r2SCAN+rVV10 predicts that a Cl atom (in Cl4W; bonded to W, and to Mo of the surface) of reacted WCl5 (split into Cl4W (on Mo and O) and Cl (on Mo)) on O(2×1)/Mo(110) with threefold-hollow adsorption at θ_O = 0.5 (surface concentration Γ = 0.89 nm⁻²) (remark: other products may be lower) has an interatomic distance between bonded Cl and W atoms of 2.39 Å, a length of the Cl-Mo bond to the substrate of 2.62 Å and a height relative to the topmost heavy atom of the surface before adsorption of 1.5 Å.

ωB97M-V with measured sublimation enthalpies predicts that the reaction 1/2 [Cu(Me-amd)]2(g) + 1/4 O3(g) → Cu(s) + 3/4 HMe-amd(g) + 1/4 CH3NC(CH3)NCO(g) + 1/4 O2(g) (HMe-amd: N,N'-dimethylacetamidine, Me-amd: N,N'-dimethylacetamidinate) (remark: this method missed its lab check) has an enthalpy of reaction at 298 K of -1.27 eV.

DFT-HSE06 predicts that Hg at the Sn position (Hg_Sn) in cassiterite (SnO2) (charge -1, spin 1/2, about C2h symmetry, nucleus: Hg with 6 O at 2.14 to 2.31 Å, part of the defect and with the most spin) has a Voronoi spin population of the atom of 0.282 electrons, a l = 0 projected spin population in the atom's PAW sphere of -0.025 electrons, a p-orbital spin population in the atom's PAW sphere of -0.018 electrons and a d-projected spin magnetization within the atom's PAW sphere of 0.308 electrons.

r2SCAN+rVV10 gives one triplet O2 molecule in non-crystalline La2Si2O7 (remark: not checked against measurements; a learned potential made the glass; the search can miss sites where the gas takes an electron or reacts) a binding energy at the deepest site in the host (free gas as zero, negative if bound, median across 5 cells) of 0.06 eV and an energy of solution from the free gas into the most stable site, zero-point energy included (negative if bound, median of 5 simulation cells) of 0.10 eV.

DFT-HSE06 gives Mn at the B position (Mn_B) in cubic BAs in F-43m (total magnetic moment 3 μB for q = +1 and 4 μB for q = 0) (remark: may be a broken-symmetry spin state; such barriers missed their lab check, and real ones can be far lower) a classical hole capture barrier at charge 0 from the configuration coordinate diagram of 0.00 eV and a hole capture barrier from Marcus theory (initial charge state 0) of 0.00 eV.

rev-vdW-DF2//r2SCAN+rVV10 predicts that the reaction C(CH3)3* → H* + CH2C(CH3)2(g) (β-hydride elimination; the group's β H atom goes to the In atom that bore the alkyl) at two bonded surface atoms (In-C(CH3)3 and bare P) on otherwise clean InP(111)A (2×2) (1.80 nm² slab cell) (remark: not checked against measurements; its electronic state is in doubt; the saddle covers only part of the step) has a backward barrier from the adsorbed products of 0.71 eV.

RPBE on r2SCAN+rVV10 geometries predicts that the short-circuited W(110)/Pca2_1-Hf0.5Zr0.5O2(001)/W(110) heterostructure (8 cation planes, ordered alloy, bcc W strained to the film, abrupt single-domain model, polarization relative to cubic fluorite, pointing from bottom to top, one extra H atom between cation planes 3 and 4 from the bottom, one per 79 Å², neutral cell) (remark: not checked against measurements) has an added-H formation energy with H2 at 0 K as reference, no corrections of 1.38 eV.

HSE06-D3(BJ) on r2SCAN+rVV10 geometries gives one Xe atom on free-standing monolayer h-BN with a 16-atom hole (four rings, fused as in pyrene) whose 10 rim atoms each carry one H (relaxed defect has inequivalent sides, one taken as the top) (remark: r2SCAN+rVV10 missed its lab check on the few such cases measured; partly strain, at r2SCAN+rVV10's lattice constant) a transition-state energy above the upper-side physisorption well for passing through the sheet of 0.040 eV.

PBEsol on rescaled r2SCAN geometries (VASP) predicts that the Cu interstitial at the (6,2) double Shockley stacking fault on the (0001) plane in hexagonal SiC in P6_3mc (4H stacking, Zhdanov indices ordered towards the Si face, total charge +1 e) (remark: not checked against measurements; the roomier sites of the hexagonal layers at the fault's edges weren't tried; uncertain by about 0.01 eV from the potential step across the fault) has a segregation energy at the lowest site near the fault centre, negative if bound, from the lower-energy side of the polar fault of 0.006 eV.

LAK on r2SCAN geometries predicts that an In atom (neighbours O at 2.13, 2.16, 2.21, 2.22, 2.25 and 2.29 Å; nearest metal Zn at 3.09 Å; 4.9 Å from the defect) at an O vacancy with one H 2.3 Å away (charge 0; as H on metal; the missing O was bonded to 3 In; the metals nearest to the vacant site are In at 1.9 Å, In at 2.1 Å, In at 2.2 Å, In at 2.9 Å and In at 3.3 Å) in amorphous In-Zn oxide (In:Zn = 5:1) (remark: a learned potential made the glass; it may ionize in a larger cell; this form is never the stable one in HSE06) has a site-projected s spin magnetisation (PAW sphere) of 0.003 electrons, a p-orbital spin population in the atom's PAW sphere of 0.002 electrons and a local d spin magnetization in the PAW sphere of 0.001 electrons.

rev-vdW-DF2 gives H2 adsorbed on Si-terminated TaSi2(10-12) precovered with 9.2 Cl per nm² (simulation cell of 1.53 nm² in the surface plane) (remark: this method missed its lab check on clean surfaces; the surface itself rearranges; the layer rearranges into a lower form than its reference; may include a further rebuilding of the surface; the layer is metastable) an adsorption energy E_ads (negative = bound) of -0.06 eV and a ΔE_ads relative to the clean surface (positive = weaker adsorption) of 0.00 eV.

DFT-PBEsol predicts that the band of the O-H stretch of weakly hydrogen-bonded OH bonded to Si (mixed with the O-H stretch of hydrogen-bonded OH bonded to Hf; one mode per cell) at the reacting site after the step O-HfBr3* + H2O → O-HfBr2(OH)* + HBr (earlier: HfBr4 binds at O-H and loses Br as HBr) on (101) surface of α-cristobalite SiO2 with 4.9 Q³ silanols/nm² (lateral cell size 1.6 nm²) (remark: not checked against measurements; the product may have lower forms) has an infrared intensity per cell for polarization perpendicular to the surface of 48 km/mol.

DFT-PBEsol gives the step along [001] on the (110) surface of Ir in Fm-3m (unreconstructed, one layer high, from the vicinal (430) surface with terraces 9.5 Å wide) (remark: the same calculation in r2SCAN+rVV10 missed its lab check; not converged with the slab's thickness or the k-mesh) a step energy per repeat unit along the edge of 309 meV and a ledge energy per unit length of 80.5 meV/Å.

DFT-r2SCAN gives Mn-doped β-Ga2O3 (C2/m, 4.17% of Ga sites substituted, 1.6×10²¹ cm⁻³) (periodically repeated neutral dopants, site with 6 O neighbors and point symmetry m, r2SCAN lattice constants of the pristine host, no SOC) (remark: not checked against measurements; another form is close in energy, and other methods may prefer it) a VBM shift upon doping, with host-core alignment of 0.002 eV, a valence-band-edge spectral weight after doping of 97 %, a Mn character at the top of the valence band of 4.5 %, a difference in valence band edge energy between spin channels (minority minus majority) of 0.022 eV, a doping-induced conduction band edge shift (aligned at the host cores) of 0.107 eV and a spectral weight PKm(k) of the conduction band edge state of 97 %.

HISS gives a silicon dangling bond with three silicon neighbors after sulfur addition, close to the interface of HfO2 with Si(001) (at a depth of 0.6 Å in Si, measured from interface 1 between its upper (001) face and HfO2) (remark: one site in one model; the site was built around H, so may be tight; a lower structure may be missing; the passivant also bonds to other atoms; the defect moves or rebonds away from this site; not checked against measurements) a passivation reaction energy (negative if exothermic) exchanging atoms with orthorhombic S8 (Fermi level at mid-gap of Si) of -1.25 eV and a ΔEr of passivation by H2S releasing H2 (ΔEr < 0 exothermic), EF = midgap of Si of -0.75 eV.

HISS predicts that a Si vacancy with added 3 H near the interface of nitrided SiO2 on 4H-SiC(11-20) (site 2.2 Å into 4H-SiC from slab interface 1) (remark: one site in one model; the defect moves or rebonds away from this site; not checked against measurements) has a binding energy (positive if bound) relative to 3 free H atoms (Fermi level at the VBM of 4H-SiC) of 9.78 eV.

r2SCAN ΔSCF on r2SCAN+rVV10 geometries predicts that a surface Al atom (bonded to 6 Ni and 3 Al, and to Cl of the adsorbate; 0.1 Å above the adsorbate-free surface's top heavy atom) beside intact adsorbed WOCl4 on bare NiAl(110) surface (surface concentration Γ = 1.08 nm⁻²) (remark: its lab check passed, but had no case like this; partly dissociated, with a bond stretched by over 18%) has an Al 2p3/2 core-level shift with respect to the substrate line of 0.47 eV, an initial-state Al 2p3/2 chemical shift referenced to the substrate signal of 0.54 eV and a relaxation contribution to the Al 2p3/2 chemical shift with respect to the substrate peak of -0.07 eV.

HSE06 ΔSCF on r2SCAN geometries predicts that Sr on La's site next to Sr on La's site in rhombohedral LaAlO3 in R-3c (charge 0, atom: Sr with 12 O at 2.37 to 3.07 Å, part of the defect) (remark: such values missed their lab check, which had only other elements) has a Sr 3d core-level binding energy shift relative to substitutional Sr on the La site in charge state -1 of -0.12 eV.

DFT-r2SCAN predicts that a Mn–B defect pair (Mn_Ga–B_Ga) in wurtzite GaN in P6_3mc (charge 0, C1 symmetry, local vibrational mode: the highest of 9) (remark: may lie within the host's longitudinal optical band) has a ¹¹B→¹⁰B isotope shift of the harmonic frequency for the defect's B atom of 18.5 cm^-1.

binary-encounter-Bethe (BEB) theory on G0W0 levels//ωB97X-D3(BJ) gives gaseous BMe2(NCO) (name: (isocyanato)dimethylborane) (remark: not checked against measurements) an electron ionization (EI) cross-section peak energy of 80 eV.

HSE06 ΔSCF on r2SCAN+rVV10 geometries gives a C atom (bonded to 2 H and 2 C; C-C 1.50 to 1.52 Å) of intact adsorbed Ru(EtCp)2 on bare β-Si3N4(0001) (coverage 0.67 per nm²) (remark: its lab check passed, but had no case like this; the surface is metastable, as it has a lower form; partly dissociated, with a bond stretched by over 18%) a C 1s BE (vs. E_vac of the adsorbate-free surface, one-point calibration to experiment) of 291.61 eV.

r2SCAN on HSE06 geometries gives a Se–Ge defect pair (Se_Si–Ge_Si) in diamond cubic Si in Fd-3m (charge +1, spin 1/2, about C3v symmetry, nucleus: Ge with 3 Si at 2.37 to 2.38 Å and 1 Se at 2.66 Å, part of the defect and with the most spin) (remark: probably depends on the cell's size) a Voronoi spin population of the atom of 0.138 electrons.

r2SCAN+rVV10 gives a neutral Al atom on C's site in H-covered diamond(001)-2×1 (1.01 nm² slab cell) (remark: this method missed its lab check) a segregation energy to the 2nd atomic layer from the 9th (negative = energetically favored) of -3.47 eV, a segregation energy to the 3rd atomic layer from the 9th, between the dimer rows (negative = energetically favored) of -2.48 eV, an energy change on moving the atom from the ninth to the fourth layer, between dimer rows of -1.41 eV, a ΔE_seg (L9 → L4, sub-dimer-row site), <0 favourable of 1.07 eV, a segregation energy from the ninth to the sixth atomic layer, negative if favourable of -0.03 eV and a segregation energy from the ninth atomic layer to the top atomic layer, with that site's H released to the gas as ½ H2, negative if favourable of -3.87 eV.

ωB97X-D3(BJ) predicts that the gas-phase ligand-exchange reaction SnCl4 + Ga(CH3)3 → Sn(CH3)Cl3 + Ga(CH3)2Cl has a newly formed Sn–C bond distance in product 1 of 2.10 Å, a Mayer bond order of the new Sn-C bond in the first product of 1.08, a net atomic charge of Sn in the first product by Hirshfeld partitioning of 0.56 e, a Ga–Cl internuclear separation for the new bond in the second-listed product of 2.17 Å, a Ga–Cl Mayer bond order in the second product (new bond) of 1.04 and a Hirshfeld atomic charge of Ga in the second reaction product of 0.53 e.